Calculated properties

Al₂GaN₅SiZn [#4]
functional: HSE06 hybrid DFT
magnetic moment per atom: 0.00 μB per atom

HgK₂O₄Si(100) surface [#82]
functional: r2SCAN meta-GGA
γ_surf: 0.40 J m-2

Ge₇HfO₁₆ [#69]
functional: r2SCAN meta-GGA
shear elastic modulus: 138 GPa
Young's modulus: 348 GPa

PoRuZr [#216]
functional: HSE06 hybrid DFT
calculated band-gap energy: 0.49 eV

LiO₆SbY₂ [#14], ion: Cu, by: interstitial, directions: 1
functional: a search for hops corrected in HSE06 (with a learned potential, which alone relaxed some or all structures)
lowest barrier to long-range interstitial Cu migration with the HSE06 hybrid functional: 1.53 eV

GdVO4 [Ia-3d]
functional: r²SCAN, with faces that a learned potential relaxed and DFT didn't
nanoparticle formation energy ΔE_f at a size of 5 nm, using slab models relaxed only with a machine-learned interatomic potential: -2.994 eV atom⁻¹

AlFeIr₂ [#225]
functional: r2SCAN meta-GGA
D_calc: 14.34 g/cm^3
formation energy with respect to competing phases: 20 meV/atom
E_coh: 6.24 eV atom⁻¹
N(E_F): 0.50 per eV per atom

O₈P₂W [#12]
functional: HSE06 hybrid DFT
calculated band-gap energy: 3.62 eV